## one added water molecule (whole or as two hydroxyls) in amorphous In-Ga-Zn oxide (In:Ga:Zn = 1:1:2), at a site beside a void where it rests at charge 0 as two hydroxyls, with O bonded to Ga at 1.91 Å, In at 2.13 Å, and O bonded to Zn at 1.98 Å, In at 2.21 Å
DFT-r2SCAN results
remark: a learned potential made the glass; not checked against measurements, and a related check on crystals missed; one site in one model; includes a lasting rearrangement of the glass
E_2OH − E_molecule: -0.25 eV

## interstitial H2O (molecular or as 2 OH) in amorphous InGaZnO4 quenched at 270 K/ps, at a site beside a void where it rests at charge 0 as two hydroxyls, with O bonded to Ga at 2.04 Å, In at 2.15 Å, In at 2.27 Å, and O bonded to Zn at 2.00 Å, In at 2.22 Å, In at 2.35 Å
HISS results
remark: a learned potential made the glass; not checked against measurements, and a related check on crystals missed; one site in one model
E_2OH − E_molecule: -0.30 eV

## one added water molecule (whole or as two hydroxyls) in amorphous Ga-Zn oxide (Ga:Zn = 1:2), at a site beside a void where it rests at charge 0 as two hydroxyls, with O bonded to Ga at 1.92 Å, Zn at 2.13 Å, Zn at 2.16 Å, and O bonded to Ga at 1.86 Å, Zn at 2.16 Å
HSE06 (relaxed in HSE06) results
remark: a learned potential made the glass; not checked against measurements, and a related check on crystals missed; one site in one model
E_2OH − E_molecule: -0.14 eV

## one added water molecule (whole or as two hydroxyls) in amorphous In-Zn oxide (In:Zn = 1:3), at a site beside a void where it rests at charge 0 as two hydroxyls, with O bonded to Zn at 1.95 Å, Zn at 2.09 Å, Zn at 2.13 Å, and O bonded to Zn at 2.01 Å, In at 2.19 Å, Zn at 2.46 Å
DD-PBE0 results
remark: a learned potential made the glass; not checked against measurements, and a related check on crystals missed; one site in one model; includes a lasting rearrangement of the glass
E_2OH − E_molecule: -0.71 eV